Simulation summary

When MgHgTe$_{2}$ (I$\bar{4}$2d) is calculated with r2SCAN+rVV10, the formation energy per atom is -0.58 eV/atom.
When Ba$_{3}$Lu$_{4}$O$_{9}$ (R32) is calculated with DFT-r2SCAN, the formation energy per atom is -3.48 eV/atom.
When BiScO4 (P2/c) is calculated with DFT-r2SCAN, the formation energy per atom is -2.14 eV/atom.
We ran DFT-r2SCAN on Cr$_{2}$(CN$_{2}$)$_{3}$ (R$\bar{3}$c) and found that its formation energy per atom is -0.27 eV/atom.
When TlInS$_{2}$ (R$\bar{3}$m) is calculated with DFT-r2SCAN, the formation energy per atom is -0.70 eV/atom.
When Ca$_{2}$LaTaN$_{4}$ (Pmn2$_{1}$) is calculated with DFT-r2SCAN, the formation energy per atom is -1.49 eV/atom.
We ran DFT-r2SCAN on Ba$_{2}$IrO$_{4}$ (P4/mmm) and found that its formation energy per atom is -2.12 eV/atom.
We ran DFT-r2SCAN on Ti$_{3}$WN$_{4}$ (Pm$\bar{3}$m) and found that its formation energy per atom is -1.44 eV/atom.
When BaSrAs2 (P-62m) is calculated with r2SCAN+rVV10, the formation energy per atom is -1.30 eV/atom.
When Ba3Ta2O8 (R-3m) is calculated with DFT-r2SCAN, the formation energy per atom is -3.23 eV/atom.
When MoBr$_{3}$ (P6$_{3}$/mcm) is calculated with r2SCAN+U+rVV10, the formation energy per atom is -0.86 eV/atom. Measurements on MoBr3 (phase not stated) find a formation enthalpy of -284 kJ/mol (298 K).
When Li$_{2}$MnF$_{5}$ (C2/c) is calculated with r2SCAN+U, the formation energy per atom is -3.00 eV/atom.